Compound; Space group; Theory; Computed minimum vertical gap between the valence and conduction bands [eV]; Computed SOC-corrected band gap [eV]
Ta2O3F4; No. 127; DFT (r2SCAN); 3.61; 3.33